{"compound": "rhombohedral NaLiTiTeO6", "space_group": "R3, no. 146", "method": "BEEF-vdW", "formation energy [eV per atom]": -2.0}
{"compound": "tetragonal Sc2CoSn", "space_group": "P4/mmm, no. 123", "method": "r2SCAN", "remark": "doubtful: it relaxed to a cell whose proportions differ from the given one's by over 8%", "formation energy [eV per atom]": -0.5}
{"compound": "orthorhombic Ag3CuSe2", "space_group": "Ibam, no. 72", "method": "vdW-DF3-opt1", "remark": "doubtful: it includes the strain energy of another functional's geometry", "formation energy [eV per atom]": 0.0}
{"compound": "tetragonal Fe3Zn", "space_group": "I4/mmm, no. 139", "method": "PBEsol", "formation energy [eV per atom]": 0.0}